Calculated properties

Formula, Case, Method, Remark, Result
amorphous In-Ga-Zn oxide (In:Ga:Zn = 1:1:2), "O atom (neighbours Ga at 1.85 Å (which has 4 O), Ga at 1.86 Å (5 O), Zn at 2.05 Å (4 O); H at 2.14 Å; 2.14 Å from the defect) at interstitial H (charge 0; as H on metal; nearest metals Zn at 1.8 Å, Ga at 2.7 Å, Zn at 2.9 Å, In at 2.9 Å and In at 3.2 Å)", r²SCAN, a learned potential made the glass; the structure isn't a minimum in HSE06; this form is never the stable one in HSE06, net s spin on the atom (in its PAW sphere) 0.006 electrons; net p spin on the atom (in its PAW sphere) 0.071 electrons
amorphous InGaZnO4 with a low mass density of 5.53 g cm⁻³, "Ga atom (neighbours O at 1.80, 1.81 and 1.82 Å; nearest metal Zn at 2.96 Å; 1.92 Å from the defect) at an O vacancy (charge +1; the missing O was bonded to 2 In, 1 Ga and 1 Zn; nearest metals Zn at 1.7 Å, Ga at 1.9 Å, In at 2.3 Å, In at 2.7 Å and Zn at 3.8 Å)", HSE06 on r2SCAN geometries, a learned potential made the glass; this form is never the stable one in HSE06, net s spin on the atom (in its PAW sphere) 0.011 electrons; net p spin on the atom (in its PAW sphere) 0.034 electrons; net d spin on the atom (in its PAW sphere) 0.015 electrons
a-InGaZnO (In:Ga:Zn = 1:3:6), "O atom (neighbours Zn at 1.96 Å (which has 3 O), Zn at 1.96 Å (4 O), Zn at 1.98 Å (4 O), Zn at 2.14 Å (5 O); 3.2 Å from the defect) at an O vacancy holding one H (charge 0; as H on metal; the missing O was bonded to 1 In, 1 Ga and 2 Zn; nearest metals Zn at 1.7 Å, Zn at 1.9 Å, Ga at 2.2 Å, In at 2.3 Å and Zn at 2.8 Å)", r²SCAN, a learned potential made the glass; it may ionize in a larger cell; this form is never the stable one in HSE06, net s spin on the atom (in its PAW sphere) 0.008 electrons; net p spin on the atom (in its PAW sphere) 0.046 electrons
a-InGaZnO (In:Ga:Zn = 1:3:2), "In atom (neighbours O at 2.13, 2.16, 2.17 and 2.17 Å; nearest metal Ga at 3.03 Å; 2.0 Å from the defect) with the most spin in its sphere at an O vacancy (charge +1; the missing O was bonded to 2 In and 2 Zn; nearest metals In at 2.0 Å, Zn at 2.1 Å, Zn at 2.3 Å, In at 2.8 Å and Zn at 3.2 Å)", HSE06 on r2SCAN geometries, a learned potential made the glass; this form is never the stable one in HSE06, net s spin on the atom (in its PAW sphere) 0.133 electrons; net p spin on the atom (in its PAW sphere) 0.069 electrons; net d spin on the atom (in its PAW sphere) 0.010 electrons
amorphous In-Zn-O with In:Zn = 5:1, "Zn atom (neighbours O at 1.97, 2.02, 2.07 and 2.08 Å; H at 1.70 Å; nearest metal Zn at 2.76 Å; 1.7 Å from the defect) at an O vacancy holding two H (charge +1; as two H on metals; the missing O was bonded to 3 In; nearest metals In at 2.1 Å, In at 2.1 Å, In at 2.2 Å, Zn at 3.3 Å and Zn at 3.4 Å)", LAK on r2SCAN geometries, a learned potential made the glass; the structure isn't a minimum in HSE06; this form is never the stable one in HSE06, net s spin on the atom (in its PAW sphere) -0.013 electrons; net p spin on the atom (in its PAW sphere) 0.000 electrons; net d spin on the atom (in its PAW sphere) 0.084 electrons
amorphous In-Ga-Zn oxide (In:Ga:Zn = 2:1:2), "Zn atom (neighbours O at 1.93, 1.94 and 2.12 Å; nearest metal In at 2.98 Å; 1.89 Å from the defect) at an O vacancy (charge +1; the missing O was bonded to 2 In, 1 Ga and 1 Zn; nearest metals Ga at 1.8 Å, Zn at 1.9 Å, In at 2.7 Å, In at 2.8 Å and Zn at 3.3 Å)", HSE06 on r2SCAN geometries, a learned potential made the glass; this form is never the stable one in HSE06, net s spin on the atom (in its PAW sphere) 0.050 electrons; net p spin on the atom (in its PAW sphere) 0.045 electrons; net d spin on the atom (in its PAW sphere) 0.003 electrons
amorphous Ga2O3, "Ga atom (neighbours O at 1.84, 1.86, 1.93, 1.99 and 2.02 Å; nearest metal Ga at 2.80 Å; 3.08 Å from the defect) at interstitial H (charge 0; as unbonded H; nearest metals Ga at 2.4 Å, Ga at 2.7 Å, Ga at 2.8 Å, Ga at 2.9 Å and Ga at 3.0 Å)", HSE06 on r2SCAN geometries, a learned potential made the glass; this form is never the stable one in HSE06, net s spin on the atom (in its PAW sphere) -0.001 electrons; net p spin on the atom (in its PAW sphere) -0.001 electrons; net d spin on the atom (in its PAW sphere) 0.000 electrons
a-InGaZnO (In:Ga:Zn = 2:3:1), "O atom (neighbours Ga at 2.05 Å (which has 5 O), In at 2.14 Å (5 O), In at 2.16 Å (6 O), In at 2.25 Å (4 O); 5.12 Å from the defect) at an O vacancy holding one H (charge 0; as H on metal; the missing O was bonded to 1 In and 2 Ga; nearest metals In at 2.0 Å, Zn at 2.2 Å, In at 3.1 Å, Ga at 3.2 Å and Ga at 3.2 Å)", LAK on r2SCAN geometries, a learned potential made the glass; this form is never the stable one in HSE06, net s spin on the atom (in its PAW sphere) 0.007 electrons; net p spin on the atom (in its PAW sphere) 0.063 electrons
amorphous In-Ga oxide (In:Ga = 1:1), "In atom (neighbours O at 2.06, 2.12, 2.17, 2.19, 2.30 and 2.45 Å; nearest metal In at 3.16 Å; 5.32 Å from the defect) at an O vacancy (charge +1; the missing O was bonded to 2 In and 1 Ga; nearest metals In at 2.0 Å, Ga at 3.1 Å, In at 3.1 Å, Ga at 3.2 Å and Ga at 3.2 Å)", HSE06 on r2SCAN geometries, a learned potential made the glass; this form is never the stable one in HSE06, net s spin on the atom (in its PAW sphere) 0.002 electrons; net p spin on the atom (in its PAW sphere) 0.000 electrons; net d spin on the atom (in its PAW sphere) 0.000 electrons
amorphous Ga-Zn-O with Ga:Zn = 5:1, "Ga atom (neighbours O at 1.85, 1.87, 1.88 and 1.89 Å; nearest metal Ga at 2.89 Å; 3.44 Å from the defect) at an O vacancy (charge +1; the missing O was bonded to 3 Ga; nearest metals Ga at 1.8 Å, Ga at 1.9 Å, Ga at 2.5 Å, Zn at 3.1 Å and Ga at 3.4 Å)", HSE06 on r2SCAN geometries, a learned potential made the glass; this form is never the stable one in HSE06, net s spin on the atom (in its PAW sphere) 0.004 electrons; net p spin on the atom (in its PAW sphere) 0.003 electrons; net d spin on the atom (in its PAW sphere) 0.001 electrons
a-InGaZnO (In:Ga:Zn = 3:1:2), "Ga atom (neighbours O at 1.83, 1.85 and 1.86 Å; nearest metal Ga at 3.10 Å; 1.73 Å from the defect) with the most spin in its sphere at an O vacancy (charge +1; the missing O was bonded to 2 In and 1 Ga; nearest metals Ga at 1.7 Å, In at 2.1 Å, In at 2.4 Å, Ga at 3.4 Å and Zn at 3.5 Å)", HSE06 on r2SCAN geometries, a learned potential made the glass; this form is never the stable one in HSE06, net s spin on the atom (in its PAW sphere) 0.091 electrons; net p spin on the atom (in its PAW sphere) 0.095 electrons; net d spin on the atom (in its PAW sphere) 0.008 electrons
amorphous Ga-Zn oxide (Ga:Zn = 1:2), "O atom (neighbours Zn at 1.89 Å (which has 3 O), Zn at 2.00 Å (4 O), Zn at 2.05 Å (5 O), Zn at 2.08 Å (5 O); 2.73 Å from the defect) at an O vacancy (charge +1; the missing O was bonded to 1 Ga and 3 Zn; nearest metals Zn at 1.6 Å, Zn at 1.9 Å, Zn at 2.2 Å, Ga at 3.2 Å and Zn at 3.2 Å)", r²SCAN, a learned potential made the glass; this form is never the stable one in HSE06, net s spin on the atom (in its PAW sphere) 0.006 electrons; net p spin on the atom (in its PAW sphere) 0.068 electrons
amorphous In-Zn-O with In:Zn = 1:5, "O atom (neighbours Zn at 1.99 Å (which has 3 O), Zn at 2.12 Å (5 O), Zn at 2.15 Å (4 O), Zn at 2.21 Å (4 O), In at 2.25 Å (6 O); 2.54 Å from the defect) at an O vacancy (charge +1; the missing O was bonded to 4 Zn; nearest metals Zn at 1.8 Å, Zn at 1.9 Å, Zn at 2.0 Å, Zn at 2.5 Å and Zn at 3.2 Å)", LAK on r2SCAN geometries, a learned potential made the glass; this form is never the stable one in HSE06, net s spin on the atom (in its PAW sphere) 0.003 electrons; net p spin on the atom (in its PAW sphere) 0.039 electrons
amorphous Ga-Zn-O with Ga:Zn = 2:1, "H atom (neighbours Zn at 1.75 Å (which has 3 O), Ga at 1.88 Å (4 O); nearest O at 2.55 and 2.59 Å; H at 1.77 Å) with the most spin in its sphere at an O vacancy holding two H (charge +1; as two H on metals; the missing O was bonded to 2 Ga and 1 Zn; nearest metals Zn at 1.8 Å, Ga at 1.9 Å, Ga at 2.2 Å, Ga at 3.0 Å and Ga at 3.3 Å)", r²SCAN, a learned potential made the glass; the structure isn't a minimum in HSE06; this form is never the stable one in HSE06, net s spin on the atom (in its PAW sphere) 0.177 electrons
a-InGaZnO (In:Ga:Zn = 1:4:1), "O atom (neighbours Ga at 1.87 Å (which has 4 O), Ga at 1.91 Å (4 O), Ga at 1.95 Å (4 O); 2.6 Å from the defect) at an O vacancy (charge +1; the missing O was bonded to 3 Ga; nearest metals Ga at 1.7 Å, Ga at 2.0 Å, Ga at 2.1 Å, Ga at 2.8 Å and Ga at 3.4 Å)", r²SCAN, a learned potential made the glass; this form is never the stable one in HSE06, net s spin on the atom (in its PAW sphere) 0.005 electrons; net p spin on the atom (in its PAW sphere) 0.040 electrons
a-InGaZnO (In:Ga:Zn = 1:2:1), "In atom (neighbours O at 2.13, 2.13, 2.14, 2.16, 2.22 and 2.44 Å; nearest metal Zn at 3.02 Å; 3.61 Å from the defect) at an O vacancy (charge +1; the missing O was bonded to 3 Ga; nearest metals Ga at 1.8 Å, Ga at 1.9 Å, Ga at 2.1 Å, Zn at 2.7 Å and Ga at 3.6 Å)", HSE06 on r2SCAN geometries, a learned potential made the glass; this form is never the stable one in HSE06, net s spin on the atom (in its PAW sphere) 0.002 electrons; net p spin on the atom (in its PAW sphere) 0.002 electrons; net d spin on the atom (in its PAW sphere) 0.001 electrons